Calculated properties

According to HSE06, SrAu₂P(100) (No. 119) (6.5 Å thick) has a theoretical band gap of 0.00 eV.